Relaxed structures from a DFT study of Ta on Ga's site in GaP (F-43m)

They can include metastable forms, forms that only their symmetry keeps from distorting, and reference structures, such as a clean host or a free molecule. Many lattices were held, and may come from another functional. Learned potentials proposed many of the starting structures, and made any amorphous part.

A supercell with the defect (107 Ga, 108 P and 1 Ta atoms, charge +2), relaxed in r2SCAN:
216
Lattice="0 0 16.3558 0 16.3559 0 -16.3559 0 0" pbc="T T T"
Ga -10.882 0 0
Ga -5.475 0 0
Ga -8.178 2.73 0
Ga -2.771 2.771 0.049
Ga -5.458 5.458 0.006
Ga 0 5.475 0
Ga -13.625 8.178 0
Ga -8.178 8.178 0
Ga -2.73 8.178 0
Ga -10.898 10.898 0.007
Ga 0 10.882 0
Ga -13.585 13.584 0.047
Ga -8.178 13.625 0
Ta -16.349 16.349 0.007
P -14.975 1.386 1.381
P -9.536 1.364 1.365
P -4.111 1.366 1.365
P -12.262 4.094 1.37
P -6.819 4.092 1.363
P -1.366 4.111 1.365
P -14.991 6.82 1.364
P -9.541 6.815 1.365
P -4.092 6.819 1.363
P -12.264 9.537 1.363
P -6.815 9.541 1.364
P -1.364 9.535 1.365
P -14.99 12.246 1.365
P -9.537 12.264 1.363
P -4.094 12.262 1.37
P -12.246 14.99 1.365
P -6.82 14.991 1.364
P -1.386 14.975 1.381
Ga -8.178 0 2.73
Ga -10.894 2.726 2.726
Ga -5.469 2.74 2.739
Ga -13.63 5.462 2.726
Ga -8.179 5.455 2.729
Ga -2.74 5.469 2.739
Ga -10.901 8.177 2.729
Ga -5.455 8.179 2.729
Ga 0 8.178 2.731
Ga -13.616 10.887 2.739
Ga -8.177 10.901 2.729
Ga -2.726 10.894 2.726
Ga -10.888 13.617 2.739
Ga -5.462 13.63 2.726
Ga -2.774 0.05 2.773
Ga -0.05 2.773 2.773
Ga -16.308 13.584 2.772
Ga -13.585 16.309 2.771
P -12.263 1.37 4.093
P -6.819 1.363 4.092
P -1.365 1.366 4.112
P -14.985 4.094 4.094
P -9.542 4.09 4.09
P -4.093 4.093 4.092
P -12.266 6.815 4.09
P -6.816 6.816 4.09
P -1.363 6.819 4.092
P -14.992 9.537 4.092
P -9.54 9.54 4.09
P -4.09 9.542 4.09
P -12.263 12.263 4.093
P -6.815 12.266 4.09
P -1.37 12.262 4.094
P -14.99 14.99 4.11
P -9.537 14.992 4.092
P -4.094 14.985 4.094
Ga -5.459 0.006 5.459
Ga 0 0 5.474
Ga -13.63 2.726 5.462
Ga -8.18 2.729 5.455
Ga -2.74 2.74 5.469
Ga -10.902 5.454 5.453
Ga -5.457 5.457 5.457
Ga -0.006 5.459 5.459
Ga -13.626 8.177 5.455
Ga -8.178 8.178 5.454
Ga -2.729 8.18 5.455
Ga -16.349 10.898 5.458
Ga -10.899 10.899 5.457
Ga -5.454 10.902 5.453
Ga -13.616 13.617 5.468
Ga -8.177 13.627 5.455
Ga -2.726 13.63 5.462
Ga -10.898 16.349 5.458
P -14.991 1.364 6.82
P -9.541 1.364 6.815
P -4.093 1.363 6.819
P -12.266 4.09 6.814
P -6.816 4.09 6.816
P -1.363 4.093 6.819
P -14.991 6.815 6.815
P -9.541 6.815 6.815
P -4.09 6.816 6.816
P -12.266 9.54 6.816
P -6.815 9.541 6.815
P -1.364 9.541 6.815
P -14.992 12.264 6.819
P -9.54 12.266 6.816
P -4.09 12.266 6.814
P -12.264 14.992 6.819
P -6.815 14.991 6.815
P -1.364 14.991 6.82
Ga -13.625 0 8.178
Ga -8.178 0 8.178
Ga -2.73 0 8.178
Ga -10.9 2.729 8.176
Ga -5.456 2.729 8.18
Ga 0 2.73 8.178
Ga -13.627 5.455 8.176
Ga -8.178 5.454 8.178
Ga -2.729 5.456 8.18
Ga -10.902 8.178 8.178
Ga -5.454 8.178 8.178
Ga 0 8.178 8.178
Ga -13.627 10.9 8.179
Ga -8.178 10.902 8.178
Ga -2.729 10.9 8.176
Ga -10.9 13.627 8.179
Ga -5.456 13.627 8.176
Ga 0 13.625 8.178
P -12.263 1.363 9.537
P -6.815 1.364 9.541
P -1.365 1.365 9.535
P -14.993 4.093 9.537
P -9.54 4.09 9.54
P -4.09 4.09 9.541
P -12.266 6.816 9.54
P -6.815 6.815 9.541
P -1.364 6.815 9.541
P -14.991 9.541 9.541
P -9.541 9.541 9.541
P -4.09 9.54 9.54
P -12.266 12.266 9.541
P -6.816 12.266 9.54
P -1.363 12.263 9.537
P -14.991 14.991 9.535
P -9.541 14.991 9.541
P -4.093 14.993 9.537
Ga -10.897 0.006 10.897
Ga 0 0 10.881
Ga -13.616 2.74 10.887
Ga -8.176 2.729 10.9
Ga -2.726 2.726 10.894
Ga -16.35 5.458 10.898
Ga -10.899 5.457 10.899
Ga -5.454 5.454 10.902
Ga -13.627 8.179 10.9
Ga -8.178 8.178 10.902
Ga -2.729 8.176 10.9
Ga -10.902 10.902 10.902
Ga -5.457 10.899 10.899
Ga -0.006 10.897 10.897
Ga -13.63 13.63 10.894
Ga -8.179 13.627 10.9
Ga -2.74 13.616 10.886
Ga -5.458 16.35 10.898
P -14.99 1.366 12.244
P -1.366 14.991 12.244
P -9.537 1.363 12.263
P -4.092 1.37 12.264
P -12.264 4.093 12.263
P -6.815 4.09 12.266
P -1.37 4.092 12.264
P -14.993 6.819 12.263
P -9.54 6.816 12.266
P -4.09 6.815 12.266
P -12.266 9.542 12.266
P -6.816 9.54 12.266
P -1.363 9.537 12.263
P -14.985 12.262 12.262
P -9.541 12.266 12.266
P -4.093 12.264 12.263
P -12.262 14.986 12.262
P -6.819 14.993 12.263
Ga -13.583 0.05 13.582
Ga -8.178 0 13.626
Ga -10.887 2.74 13.616
Ga -5.462 2.726 13.63
Ga -16.306 2.771 13.584
Ga -13.616 5.469 13.616
Ga -8.176 5.456 13.627
Ga -2.726 5.462 13.63
Ga -10.9 8.18 13.627
Ga -5.456 8.176 13.627
Ga 0 8.178 13.626
Ga -13.63 10.894 13.63
Ga -8.18 10.9 13.627
Ga -2.74 10.887 13.616
Ga -10.894 13.63 13.63
Ga -5.469 13.616 13.616
Ga -0.05 13.583 13.582
Ga -2.771 16.307 13.584
P -12.244 1.366 14.99
P -6.82 1.365 14.991
P -1.371 1.371 14.984
P -14.99 4.111 14.99
P -9.537 4.093 14.993
P -4.092 4.092 14.985
P -12.263 6.819 14.993
P -6.815 6.815 14.992
P -1.365 6.82 14.991
P -14.991 9.536 14.991
P -9.541 9.541 14.992
P -4.093 9.537 14.993
P -1.365 12.244 14.99
P -12.262 12.263 14.986
P -6.819 12.264 14.993
P -14.975 14.975 14.969
P -9.536 14.991 14.991
P -4.111 14.991 14.99
Ga -13.583 2.773 16.306
Ga -10.897 5.459 16.35
Ga -5.459 10.897 16.35
Ga -2.774 13.583 16.306
